Computed values

## triclinic Gd1 O4 Zr1 (P1)
r2SCAN meta-GGA results
theoretical smallest direct gap: 0.81 eV

## tetragonal LiGdHfO$_{4}$ (P4$_{1}$22)
r2SCAN meta-GGA results
volume per atom: 14.4 Å³/atom

## monoclinic Hf$_{4}$FeC$_{3}$P$_{2}$ (P2$_{1}$/m)
r2SCAN meta-GGA results
incompressibility: 194 GPa

## CuCo3O4 (Cmcm)
r2SCAN+U results
net spin moment: 0.25 μB/atom